P substituting for S in HgGe2S2 [R-3m] (1 in 14) was studied in PET-OMat-S+D3(BJ) (machine-learned potential), where its substitution energy equals 0.7 eV.
Within HSE06, cubic ZnMg<sub>3</sub>N [Pm-3m, no. 221] is found to have a formation energy of -0.3 eV per atom.
A slab cut parallel to the (11-20) plane of La<sub>2</sub>CaP (about 8 Å thick (on the ordered crystal's own axes), with Ba for the outermost Ca) was studied in r2SCAN, where its work function equals 2.6 eV.
Within PBEsol, a tetragonal Mn<sub>2</sub>Ge(100) slab [I4/mmm, no. 139] (8.8 Å film) is found to have a magnetic moment of 1.5 μB per atom.
monoclinic Mo<sub>2</sub>W<sub>2</sub>Si<sub>6</sub>GeC<sub>9</sub> [Cm, no. 8] (far pair) was studied in HSE06, where its density of states within about 0.4 eV of the Fermi level equals 0.281 states/eV per atom.
Within HSE06, a neutral native cesium interstitial (Cs<sub>i</sub>) in tetragonal Mg<sub>4</sub>CsAs<sub>3</sub> [P4/mmm, no. 123] (32-atom cell, from the pure elements) (remark: doubtful: it includes the strain energy of another functional's geometry) is found to have a formation energy of 2.7 eV.
Within PBEsol, a neutral palladium vacancy (V<sub>Pd</sub>) in tetragonal Pd<sub>2</sub>Zr [I4/mmm, no. 139] (27-atom cell, Pd-rich) is found to have a formation energy of 2.1 eV.
Within optB86b-vdW, rhombohedral Sn<sub>2</sub>AuSb [R-3m, no. 166] is found to have a density of states within about 0.2 eV of the Fermi level of 0.429 states/eV per atom and a mean Fermi velocity of 9.750 10⁵ m/s.
trigonal SnPb<sub>5</sub>S<sub>3</sub>Se<sub>3</sub> [P3m1, no. 156] was studied in TM (remark: doubtful: it includes the strain energy of another functional's geometry), where its formation energy equals -0.6 eV per atom.
Within PBEsol, lithium replacing magnesium (Li<sub>Mg</sub>) (6-fold site) in orthorhombic PdMg<sub>2</sub>O<sub>4</sub> [Imma, no. 74] (1 in 16) is found to have a substitution energy of 3.3 eV.
Within vdW-DF, a monoclinic CdPb<sub>4</sub>Te<sub>5</sub>(100) slab [C2/m, no. 12] (11.6 Å film) (remark: doubtful: it includes the strain energy of another functional's geometry) is found to have a surface energy of 0.4 J/m².
Within r2SCAN, an orthorhombic ordered Hf<sub>0.25</sub>Ti<sub>1.75</sub>N(010) slab [Imm2, no. 44] (10.4 Å film) is found to have a mean distance to the nearest neighbour of 2.049 Å, a distance between the film's outermost nuclei of 9.522 Å and a shortest distance between two atoms of 1.979 Å.
Within LDA, the (11-20) surface of RbLiGeF6 [P312] (10.4 Å film) is found to have an electron affinity of 4.3 eV.
an orthorhombic ordered W<sub>0.75</sub>Mo<sub>0.25</sub>C(100) slab [Imm2, no. 44] (4.3 Å film) was studied in r2SCAN, where its mean distance to the nearest neighbour equals 2.078 Å, its distance between the film's outermost nuclei equals 2.720 Å and its shortest distance between two atoms equals 2.035 Å.
A neutral silver vacancy (V<sub>Ag</sub>) (site 2 of 3) in tetragonal CuAg<sub>3</sub> [P4/nmm, no. 129] (32-atom cell, Cu-rich) was studied in LDA (remark: doubtful: it includes the strain energy of another functional's geometry), where its formation energy equals 1.6 eV.
Within PBEsol, tetragonal NbTa<sub>2</sub>Sr<sub>4</sub>LiO<sub>12</sub> [I4/mmm, no. 139] is found to have a volume of 13 Å³ per atom.
Within r2SCAN, a tetragonal AlB<sub>2</sub>N<sub>2</sub>P(100) slab [I-4m2, no. 119] (5.9 Å film) (remark: doubtful: the cells may differ in a second way, such as a distortion that only some of them made, so their differences needn't come from the stated change) is found to have a surface energy of 1.0 J/m².
A neutral P vacancy (site 1 of 2) in In5P2Sb3 [Cm] (40-atom cell, from the pure elements) was studied in r2SCAN+D4 (remark: doubtful), where its formation energy equals 2.1 eV.
Within HSE06, rhombohedral Pd<sub>2</sub>V<sub>2</sub>C [R-3m, no. 166] (remark: doubtful: it includes the strain energy of another functional's geometry) is found to have a formation energy of -0.5 eV per atom.
A neutral zirconium vacancy (V<sub>Zr</sub>) (site 5 of 5) in rhombohedral NbZr<sub>5</sub>HfN<sub>7</sub> [R3m, no. 160] (42-atom cell, from the pure elements) was studied in HSE06 (remark: doubtful: it includes the strain energy of another functional's geometry), where its formation energy equals 2.9 eV.
Within LDA, a slab cut parallel to the (100) plane of ZnPt<sub>2</sub>Rh (about 8 Å thick ({110} on the underlying tetragonal axes), with Pd for the outermost Pt) is found to have a density of states within about 0.2 eV of the Fermi level of 1.027 states/eV per atom.
monoclinic PtZrSi<sub>2</sub> [P2<sub>1</sub>/m, no. 11] was studied in PBEsol, where its density of states within about 0.4 eV of the Fermi level equals 0.251 states/eV per atom.
Within DD-RSH-CAM, a neutral H interstitial in NaYO2 [C2/c] (32-atom cell) is found to have a calculated widest gap near the Fermi level of 4.816 eV, a calculated gap between filled and empty levels of 2.235 eV, a net spin moment of the cell of 1 μB and a largest spin moment on one atom of 0.112 μB.
Within PBEsol, a slab cut parallel to the (110) plane of Zn<sub>2</sub>TiMg (about 9 Å thick, with Cd for the outermost Mg) is found to have a density of states within about 0.2 eV of the Fermi level of 0.709 states/eV per atom.